Simulation summary

PET-MAD-S 1.6 (machine-learned potential) gives KMgSbCl6 (P312) an atomic volume of 29.7 A^3/atom.